DFT results

Calculations on substitutional Mo on the Al site near the interface of amorphous Al<sub>2</sub>O<sub>3</sub> on monolayer MoS<sub>2</sub> (5.0 Å into the amorphous Al2O3 from interface 1, at a site bonded to 4 O) with HSE06+D3(BJ) (remark: one site in one model; includes a wider rearrangement of the stack; not converged with the cell's size; this method missed its lab check) yield a defect level (+2/+1) above the valence band edge of monolayer MoS<sub>2</sub> of 1.19 eV, an adiabatic (+2/+1) trap level below the monolayer MoS<sub>2</sub> conduction band of 0.93 eV, a defect level (+2/+1) above E<sub>V</sub> of a-Al<sub>2</sub>O<sub>3</sub> of 1.95 eV and a (+2/+1) charge transition level below the CBM of amorphous Al<sub>2</sub>O<sub>3</sub> of 3.48 eV.